First-principles data

Calculations on the band of the Si-O stretch of OH bonded to Si (mixed with the bend of OH bonded to Si; the higher in wavenumber of 2 such; one mode per cell) at the reacting site before the step O-H* + O-Ru(C5H5)* → (O)2Ru* + CpH (earlier: RuCp2 binds at O-H and loses Cp as CpH) on amorphous SiO₂ surface with 4.1 OH groups per nm² (1.5 nm² cell) with DFT (PBEsol) (remark: such values missed their lab check in r2SCAN+rVV10; one small patch, and a learned potential made the glass) yield a harm. freq. of 1039 cm^-1.